{"compound": "tetragonal Y2CoO4", "space_group": "I4/mmm", "system": "external pressure of 4 GPa", "method": "PW91", "electronic DOS in a window of about ±0.2 eV centered on the Fermi energy [states/eV per atom]": 0.376, "spin polarization P close to the Fermi level [%]": -73.65, "largest single-site spin moment (m_max) [Bohr magnetons]": 1.164}
{"compound": "Ga5AlN4P2", "space_group": "P3m1", "method": "PET-MAD-S 1.6 (machine-learned potential)", "G_VRH [GPa]": 70.87, "E_VRH [GPa]": 181.8, "second-order elastic constant C11 [GPa]": 221.1, "second-order elastic constant C12 [GPa]": 87.92, "second-order elastic constant C13 [GPa]": 88.33, "second-order elastic constant C33 [GPa]": 290.2}
{"compound": "rhombohedral AuCuSn2", "space_group": "R3", "system": "+1% (0001) biaxial strain", "method": "DFT-r2SCAN", "lattice strain Δd/d_0 of the (0001) planes [%]": -0.614}
{"compound": "hexagonal MoSeTe", "space_group": "P6_3mc", "system": "external pressure of 8 GPa", "method": "MS2", "m_h* (harmonic average over directions) [m_e]": 0.919}